| Compound | Symmetry | Case | Method | Remark | Result |
|---|---|---|---|---|---|
| SrAl₂H₂ | P3̄m1 | holes | r²SCAN+SOC | The undoped crystal's own electrons and holes change the coefficient by 10 μV/K or more up to 10²⁰ per cm³ at 300 K, up to 10²⁰ at 600 K and up to 10²⁰ at 900 K, and the second set's often at heavier doping and lower temperature too. Those values, of which some even have their sign reversed, hang on the overlap, and on giving electrons and holes the same relaxation time. r2SCAN can close a real gap. HSE06 gives these bands no gap | thermoelectric power at 900 K and a carrier density of 1e+18 cm⁻³ -32 μV K⁻¹; thermoelectric power at 900 K and a carrier density of 1e+19 cm⁻³ -31 μV K⁻¹; thermoelectric power at 900 K and a carrier density of 1e+20 cm⁻³ -20 μV K⁻¹; thermoelectric power at 900 K and a carrier density of 1e+21 cm⁻³ 49 μV K⁻¹ |
| BaIn₂Se₂S₂ | Cccm | electrons | HSE06+SOC | - | thermoelectric power at 900 K and a carrier density of 1e+18 cm⁻³ -577 μV K⁻¹; thermoelectric power at 900 K and a carrier density of 1e+19 cm⁻³ -383 μV K⁻¹; thermoelectric power at 900 K and a carrier density of 1e+20 cm⁻³ -216 μV K⁻¹; thermoelectric power at 900 K and a carrier density of 1e+21 cm⁻³ -81 μV K⁻¹ |
| BaGd₂Te₄ | Pnma | - | r²SCAN+rVV10 | - | RMS atomic displacement (Ba, a axis, 298 K) 0.119 angstrom; root mean square displacement (RMSD) of Ba along the crystallographic b axis at 298 K 0.102 angstrom; √⟨u_c²⟩ of Ba at 298 K 0.115 angstrom; RMS atomic displacement (Gd, a axis, 298 K) 0.110 angstrom; root mean square displacement (RMSD) of Gd along the crystallographic b axis at 298 K 0.098 angstrom; √⟨u_c²⟩ of Gd at 298 K 0.103 angstrom |
| KH₄F₅ | I4₁/a | electrons | HSE06+SOC | - | thermoelectric power at 600 K and a carrier density of 1e+18 cm⁻³ -524 μV K⁻¹; thermoelectric power at 600 K and a carrier density of 1e+19 cm⁻³ -328 μV K⁻¹; thermoelectric power at 600 K and a carrier density of 1e+20 cm⁻³ -147 μV K⁻¹ |